Compound & Space group & Case & Method & Remark & Substitution energy [eV] \\
\hline
Mg$_{3}$Nb$_{6}$O$_{11}$ (magnesium niobium oxide) & No. 164 & Sc-for-Mg substitution (4-fold site), on 1 of 6 sublattice sites & MS-B86bl & doubtful: it includes the strain energy of another functional's geometry & -0.8 \\
Pt2In3 & P-3m1 & As substituting for Pt, 1 in 12 & rMS-RPBEl & doubtful: it includes the strain energy of another functional's geometry & 2.2 \\
Au-Al compound Au$_{7}$Al$_{3}$ & No. 186 & Cd-for-Al substitution, on 1 of 12 sublattice sites & LDA & doubtful: it includes the strain energy of another functional's geometry & 0.8 \\
SrTa$_{4}$O$_{11}$ (strontium tantalum oxide) & No. 182 & Ag-for-Ta substitution (site 1 of 2), on 1 of 8 sublattice sites & LDA & doubtful: it includes the strain energy of another functional's geometry & 12.9 \\
Ti-Mo compound TiMo$_{2}$ & No. 139 & Zr-for-Ti substitution, on 1 of 9 sublattice sites & r2SCAN & - & 0.4 \\
1T-TiTe2 & P-3m1 & Sc substituting for Ti, 1 in 9 & HSE06+D3(BJ) & doubtful: it includes the strain energy of another functional's geometry & -1.1 \\
Y$_{9}$In$_{3}$N$_{2}$ (yttrium indium nitride) & No. 164 & Fe-for-In substitution (site 2 of 2), on 1 of 6 sublattice sites & HSE06 & - & 1.9 \\
TlSnGaF$_{6}$ (thallium tin gallium fluoride) & No. 143 & Sb-for-Sn substitution, on 1 of 6 sublattice sites & r2SCAN & - & 3.1 \\
Li-Zr-Rh-Sn compound LiZrRhSn & No. 216 & Pd-for-Rh substitution, on 1 of 8 sublattice sites & r2SCAN+rVV10 & - & 1.3 \\
Ac$_{2}$VAlO$_{6}$ (actinium vanadium aluminum oxide) & No. 225 & Pb-for-Al substitution, on 1 of 4 sublattice sites & r2SCAN+rVV10 & doubtful: it includes the strain energy of another functional's geometry & 9.7 \\
Zr-Ag compound Zr$_{3}$Ag & No. 223 & Cd-for-Ag substitution, on 1 of 8 sublattice sites & PET-OMAD-S (machine-learned potential) & - & -0.3 \\
Na$_{2}$LiTlCl$_{6}$ (sodium lithium thallium chloride) & No. 146 & Pb-for-Na substitution (site 1 of 2), on 1 of 6 sublattice sites & PBEsol+D3(BJ) & doubtful: it includes the strain energy of another functional's geometry & 1.9 \\
Nb$_{3}$S$_{4}$ (niobium sulfide) & No. 176 & La-for-Nb substitution, on 1 of 12 sublattice sites & r2SCAN & - & -0.6 \\
Cd2SnO4 & Pbam & V substituting for Sn, 1 in 4 & HSE06 & - & -2.4 \\
Ta-Ir compound TaIr & No. 51 & Pt-for-Ta substitution (site 2 of 2), on 1 of 12 sublattice sites & HSE06 & - & -0.2 \\
MgTi$_{2}$O$_{4}$ (magnesium titanium oxide) & No. 160 & N-for-O substitution (site 4 of 4), on 1 of 16 sublattice sites & PBEsol & - & 2.3 \\
Y$_{6}$NiI$_{10}$ (yttrium nickel iodide) & No. 2 & Ti-for-Y substitution (site 1 of 3), on 1 of 12 sublattice sites & PBEsol & - & 1.9 \\
CaCuPtGe2 & I-4m2 & Hf substituting for Ca, 1 in 5 & mBEEF & doubtful: it includes the strain energy of another functional's geometry & 1.4 \\
RhPtSi & F-43m & Zn substituting for Pt, 1 in 8 & PBEsol & - & 1.0 \\
Li$_{3}$SrTa$_{4}$O$_{12}$ (lithium strontium tantalum oxide) & No. 204 & Cu-for-Li substitution, on 1 of 6 sublattice sites & PBEsol & - & 3.6 \\
TaWSe$_{2}$Te$_{2}$ & No. 156 & Cl-for-Se substitution (site 2 of 4), on 1 of 12 sublattice sites & optB88-vdW & doubtful: it includes the strain energy of another functional's geometry & -0.8 \\
stannite Cu2HgGeS4 & I-42m & Ti substituting for Hg, 1 in 5 & SOGGA & doubtful: it includes the strain energy of another functional's geometry & -1.3 \\
Yb-Au compound Yb$_{7}$Au$_{3}$ & No. 186 & Zr-for-Yb substitution (site 1 of 3), on 1 of 28 sublattice sites & r2SCAN & doubtful & 1.1 \\
Hf3Zn3N & Fd-3m & Ga substituting for Zn (12-fold site), 1 in 12 & MACE-MPA-0 (machine-learned potential) & - & -0.4 \\
SnPt$_{4}$S$_{10}$ (tin platinum sulfide) & No. 2 & Fe-for-Pt substitution (site 2 of 2), on 1 of 8 sublattice sites & rVV10 & - & 0.4 \\
ZrFe$_{3}$B$_{2}$ (zirconium iron boride) & No. 191 & Ga-for-B substitution, on 1 of 12 sublattice sites & r2SCAN & doubtful: it includes the strain energy of another functional's geometry & 1.3 \\
Hf$_{3}$Zr$_{2}$Ge$_{3}$ (hafnium zirconium germanide) & No. 193 & In-for-Ge substitution, on 1 of 12 sublattice sites & PET-OMat-S (machine-learned potential) & - & 1.7 \\
Ca-Zn compound Ca$_{5}$Zn$_{3}$ & No. 69 & Ag-for-Zn substitution (site 2 of 3), on 1 of 12 sublattice sites & PBEsol & - & -0.2 \\
Al$_{8}$C$_{3}$N$_{4}$ & No. 166 & Br-for-C substitution (4-fold site), on 1 of 9 sublattice sites & vdW-DF3-opt1 & doubtful: it includes the strain energy of another functional's geometry & 3.0 \\
La2W2O9 & P-1 & Pr substituting for La (site 1 of 2), 1 in 4 & SCAN+rVV10 & doubtful: it includes the strain energy of another functional's geometry & 0.3 \\
γ-GaSe & No. 160 & Ta-for-Ga substitution (site 2 of 2), on 1 of 14 sublattice sites & HSE06+D3(BJ) & doubtful: it includes the strain energy of another functional's geometry & 2.9 \\
KInBr$_{3}$ (potassium indium bromide) & No. 147 & Si-for-In substitution (site 2 of 2), on 1 of 8 sublattice sites & HSE06 & - & 2.2 \\